Calculations on Ca6TaSO7 (F-43m) with MS-PBEl yield a calculated VBM–CBM gap of 0.00 eV.
With HSE12s, we obtain for Ti8Fe3Ag (P4/mmm) a calculated VBM–CBM gap of 0.00 eV.
With DFT (LDA), we obtain for Al3 Cu1 P2 Se2 (P4̄m2) a calculated VBM–CBM gap of 0.92 eV.
With DFT-PBEsol, we obtain for intermetallic V₂CoAuNi₈ (P4̄m2) a calculated VBM–CBM gap of 0.00 eV.
With SG4, we obtain for PbZn5Se4Te2 (P3m1) (on the lattice of PbCd5Se4Te2) (remark: doubtful: a control may not isolate what it is meant to, or may not be quite as described) a calculated VBM–CBM gap of 0.00 eV.
Calculations on La3Ru2Ge3 (C2/m) with DFT-PBEsol yield a calculated VBM–CBM gap of 0.00 eV.
Calculations on intermetallic Rh₅Ni (P3̄m1) with hybrid DFT (HSE06) yield a calculated VBM–CBM gap of 0.00 eV.
Calculations on intermetallic Ni₂CuTi₅ (Imm2) with HSE03 yield a calculated VBM–CBM gap of 0.00 eV.